{"compound": "BaPtP", "space_group": "P-6m2", "method": "r2SCAN, for the best-conducting or the mean polarisation", "photon energy at which the imaginary part of the interband dielectric function reaches 1 (highest-conductivity polarization or polarization average) [eV]": 0.81}
{"compound": "K2Mg3SiP4", "space_group": "C222", "method": "DFT (r2SCAN)", "average electron effective mass [m_e]": 0.56}
{"compound": "Hg3Cl2", "space_group": "C2/m", "method": "r2SCAN+rVV10", "volume [Å³ per atom]": 26.4}
{"compound": "GaTeI", "space_group": "P3m1", "method": "DD-RSH-CAM with spin-orbit coupling", "theoretical minimum direct energy gap less the fundamental gap with the dielectric-dependent range-separated hybrid DD-RSH-CAM [eV]": 0.00}
{"compound": "LaInSn2", "space_group": "P4/mmm", "method": "DFT (r2SCAN)", "E_form [eV/atom]": -0.59}
{"compound": "Rb4NaBi2", "space_group": "R-3m", "method": "r2SCAN+rVV10", "crystal density [g/cm3]": 4.18, "formation energy with respect to competing phases [meV/atom]": 6, "E_coh per atom [eV/atom]": 1.85, "density of states at the Fermi level [per eV per atom]": 0.06}
{"compound": "tetragonal YOF", "space_group": "P4/nmm", "method": "optB86b-vdW", "crystal density [g/cm3]": 5.13, "formation energy with respect to competing phases [meV/atom]": 14, "experiment": "YOF (rhombohedral, R-3m): density = 5.23 g/cm³ (powder, X-ray density, X-ray diffraction)"}
{"compound": "CuS", "space_group": "P-6m2", "system": "wavelength: 633, thickness: 200", "method": "DFT-PBEsol", "reflectivity difference ΔR between polarisations at λ = 633 nm [points]": 23}